Within PBE+D3, In2TeSe (space group R3m) (remark: without LO-TO splitting) is found to have a maximum zone-center phonon frequency (no LO-TO splitting) of 207 cm-1. Within Tersoff (force field), SiGe (space group R3m) (biaxially strained by +0.8% in the (0001) plane) is found to have an average volume per atom of 21.5 Å³ per atom.